formula, space group, theory, result
Ba2ScGaO5, Imma, r2SCAN + SOC, spin splitting of the valence band 0.00 meV; valence-band spin-splitting coefficient α 0.00 eV Å; spin splitting Δ_CB 0.00 meV; spin-splitting coefficient α_CB 0.00 eV Å
Sr3Cr2HfO9, C2, HSE, calculated E_gap 2.43 eV
EuAlF6, Fm-3m, r²SCAN, energy above the convex hull 62 meV/atom; cohesive energy (E_coh) 5.25 eV/atom; density 3.70 g/cm^3
Cs2H2Te, C2/c, r2SCAN+rVV10, electron effective mass along [010] 0.55 m_0; conduction-band effective mass at 2° from [101] 0.58 m_0; conduction-band effective mass at 3° from [10−1] 0.70 m_0
Ba2ZnSb2, Cmc21, r2SCAN + SOC, r²SCAN bandgap including SOC 0.48 eV
Cs6Ho21S34Cl, C2/m, r2SCAN+rVV10 shifted to the HSE06 gap, long-wavelength index of refraction 2.26; electronic dielectric constant 5.13; real part of the complex refractive index at 589 nm 2.39; static electronic birefringence 0.009; birefringence value (Δn) at λ = 589 nm 0.012; Abbe number V_d 13
Ca2CuUS5, Cmc21, r2SCAN shifted to the HSE06 gap, long-wavelength index of refraction 2.49; electronic dielectric constant 6.20; real part of the complex refractive index at 589 nm 2.86; static electronic birefringence 0.262; birefringence value (Δn) at λ = 589 nm 0.572; absorption threshold for vertical transitions at α = 1 μm⁻¹ 1.78 eV
Zr3VRu4, P4/mmm, r²SCAN, modulus of rigidity (G) 84.9 GPa; Young's modulus of elasticity 223 GPa; Poisson coefficient 0.31; density 9.24 g/cm^3; K 200 GPa; universal elastic anisotropy index 0.29